Simulation summary

| compound | symmetry | functional | formation energy from the elements [eV atom⁻¹] |
|---|---|---|---|
| Pt2B | Pnnm | DFT-PBEsol | -0.25 |